Calculated properties

formula & case & theory & remark & reaction energy per molecule (from the uncoated surface and the gas, negative if favourable) [eV] \\
\hline
clean h-La$_2$O$_3$(0001) surface & ordered monolayer of the amine C6H7N (R-NH2 → RNH2*, R = phenyl), 3.74 molecules/nm², 2 per cell & r2SCAN+rVV10 on rev-vdW-DF2 geometries & not checked against measurements & -1.09 \\